First-principles data

When neutral antisite Hf on the Nb sublattice (next to 4 C and 2 N) in monoclinic Nb₂Hf₄C₃N₃ [P2/m] (24 atoms per supercell) is calculated with rev-vdW-DF2, the average DOS within approximately ±0.4 eV of the Fermi level is 0.287 states/eV per atom.
We ran rVV10 on a neutral Se vacancy defect (site 2 of 8) in monoclinic PtSn₂TaSe₈ [Pm] (36 atoms per supercell) (remark: doubtful: the average over energy may be far from the value at the Fermi level itself, and can even change the other way) and found that its average DOS within approximately ±0.4 eV of the Fermi level is 0.336 states/eV per atom.
When a substitutional Pb impurity at the Al site in tetragonal AlPt₂CaGe [P4/nmm] (10% Pb-doped) is calculated with HSE12, the average DOS within approximately ±0.4 eV of the Fermi level is 0.407 states/eV per atom.
We ran r2SCAN on BaNi3Ga2 [P-1] and found that its average DOS within approximately ±0.4 eV of the Fermi level is 0.652 states/eV per atom.
We ran LAK on a neutral C-on-N antisite (site 2 of 3) in HfNb5C3N3 [P3m1] (48-atom cell) and found that its average DOS within approximately ±0.4 eV of the Fermi level is 0.309 states/eV per atom.
When V2Fe3Si [P63/mmc] is calculated with r2SCAN, the average DOS within approximately ±0.4 eV of the Fermi level is 0.730 states/eV per atom, the spin polarization near the Fermi level is 37.29 % and the highest spin magnetic moment among all atomic sites is 2.038 μB.
We ran LDA on Au substituting for Zn (10-fold site) in ZrCu2Zn10 [P-1] (1 in 20) and found that its average DOS within approximately ±0.4 eV of the Fermi level is 0.314 states/eV per atom.
When a neutral Zr vacancy defect (site 1 of 3) in tetragonal AgZr₅ [P4/mmm] (24 atoms per supercell) is calculated with HSE06, the average DOS within approximately ±0.4 eV of the Fermi level is 0.868 states/eV per atom.
When a neutral Sr vacancy defect (18-fold site) in triclinic Pt₅SrSb [P1̄] (42 atoms per supercell) is calculated with LDA, the average DOS within approximately ±0.4 eV of the Fermi level is 0.645 states/eV per atom.
We ran PBEsol on a neutral Ge vacancy (site 2 of 5) in SnGe11 [C222] (24-atom cell) and found that its average DOS within approximately ±0.4 eV of the Fermi level is 0.257 states/eV per atom.
When Ge7C [Pmm2] is calculated with r2SCAN+rVV10, the average DOS within approximately ±0.4 eV of the Fermi level is 0.061 states/eV per atom.
When a neutral Sr vacancy defect (site 2 of 2) in rhombohedral AlAuSr₂ [R3m] (52 atoms per supercell) is calculated with r2SCAN, the average DOS within approximately ±0.4 eV of the Fermi level is 0.780 states/eV per atom.
We ran PBEsol on a neutral Ge vacancy defect in tetragonal Ni₅GeAs [P4/mmm] (28 atoms per supercell) (remark: doubtful: the average over energy may be far from the value at the Fermi level itself, and can even change the other way) and found that its average DOS within approximately ±0.4 eV of the Fermi level is 0.571 states/eV per atom.
We ran SG4 on hexagonal BiCuCa [P6₃mc] and found that its average DOS within approximately ±0.4 eV of the Fermi level is 0.111 states/eV per atom.
We ran LDA on orthorhombic TiMnInS₃ [Cmcm] (remark: not the ground state) and found that its average DOS within approximately ±0.4 eV of the Fermi level is 0.526 states/eV per atom, its spin polarization near the Fermi level is -34.38 % and its highest spin magnetic moment among all atomic sites is 3.162 μB.
We ran r2SCAN+SOC on orthorhombic NbTaHf₂Ge₂ [Immm] and found that its average DOS within approximately ±0.4 eV of the Fermi level is 0.445 states/eV per atom.